1. SrAgScTe3 (P2_1/m, monoclinic): hybrid DFT (HSE06) computed energy band gap 1.00 eV
2. PdGeSe (Pca2_1, orthorhombic): DFT (r2SCAN) computed energy band gap 0.00 eV
3. CeInSiS4 (P-1, triclinic): r²SCAN+rVV10 computed energy band gap 0.99 eV
4. Au4In3Sb3 (P3m1, trigonal): hybrid DFT (HSE06) computed energy band gap 0.00 eV